DFT results

Calculations on MoNi4 (I4/m) with TM yield a DOS within ~0.4 eV of E_F of 1.082 states/eV per atom.